DFT results

Calculations on a free-standing (101) film of 12 cation layers cut from monoclinic (P21/c) Hf0.5Zr0.5O2 (Hf and Zr in alternate planes, bare) with r2SCAN+rVV10 (remark: not checked against measurements) yield a cation interlayer distance d_1,2, counted from the surface and averaged over the two sides of the slab of 1.250 angstrom, a cation interlayer distance d_2,3, counted from the surface and averaged over the two sides of the slab of 1.950 angstrom, a cation interlayer distance d_3,4, counted from the surface and averaged over the two sides of the slab of 1.619 angstrom, a cation interlayer distance d_4,5, counted from the surface and averaged over the two sides of the slab of 1.712 angstrom, a cation interlayer distance d_5,6, counted from the surface and averaged over the two sides of the slab of 1.671 angstrom and a cation interlayer distance d_6,7, counted from the surface and averaged over the two sides of the slab of 1.694 angstrom.